Formula, Symmetry, Case, Functional, Remark, Result
bixbyite In2O3, Ia-3, "Sc incorporated on the In sublattice, charge +1, spin 1/2, on the In site with 6 O at a mean 2.19 Å, about C1 symmetry, nucleus: In with 6 O at 2.14 to 2.35 Å, 2.35 Å from the atom with the most spin, mean of 2 alike", HSE06 hybrid DFT, the isotropic part lacks core polarization, principal ¹¹⁵In hyperfine value (smallest in size) -44.8 MHz; principal ¹¹⁵In hyperfine value (middle in size) -47.4 MHz; principal ¹¹⁵In hyperfine value (largest in size) -49.0 MHz
α-Al2O3, -, "Br_i migration, path: the lowest for long-range travel, charge -1", r2SCAN meta-GGA, not checked against measurements, migration barrier at a hydrostatic volume change of -1.5% 1.547 eV; migration barrier at a hydrostatic volume change of +1.5% 1.666 eV; migration barrier at -2% biaxial strain in the (001) plane 1.516 eV; migration barrier at +2% biaxial strain in the (001) plane 1.675 eV; migration barrier at -1% strain under uniaxial stress along [100] in the most favourable orientation 1.640 eV; migration barrier at +1% strain under uniaxial stress along [100] in the most favourable orientation 1.645 eV